Calculated properties

Within HSE06@PBE, Pb3CdTe4 [C2/m] is found to have a computed E_gap of 0.6 eV.
2H-CSi [P63mc] was studied in DFT-PBEsol, where its computed E_gap equals 2.1 eV. Measurements on it find a band gap of 3.3 eV (2H, 298 K, indirect, approximate).
Within DFT-PBEsol, the α-quartz-type CO2(0001) surface (t_film = 7.7 Å) is found to have a computed E_gap of 5.3 eV.
Within DFT (LDA), the ordered PbTe0.5S0.5(11-20) surface [R-3m] (t_film = 10.9 Å) (remark: doubtful: the gap is so narrow that the bands may be crossed or inverted) is found to have a computed E_gap of 0.1 eV.